Computed values

At the DFT (PBEsol) level, a (001)-cut slab of ordered Hf0.5Zr0.5O2 (about 8 Å thick ({101} on the underlying tetragonal axes)) shows an ionization energy of 6.37 eV.